Task: estimate the a mean-field microkinetic model on r2SCAN+rVV10//rev-vdW-DF2 (worse than guessing on published processes) result for the TaSi$_{2}$ film grown by thermal ALD from sequential TaBr$_{5}$ and Si$_{2}$H$_{6}$ exposures, in that order, on Si-terminated TaSi$_{2}$(10-12) (doses: 10 Pa for 2 s then 100 Pa for 10 s, with 5 s purges) (remark: this model missed its lab check; some by-products' volatility is assumed; saturation is unsure, as dense layers rebuild the surface; self-limited growth; the amount may depend on the film's assumed reach).
Answer: net GPC (Si, 400 °C) 1.3 atoms/nm² and net GPC (Ta, 400 °C) 0.63 atoms/nm²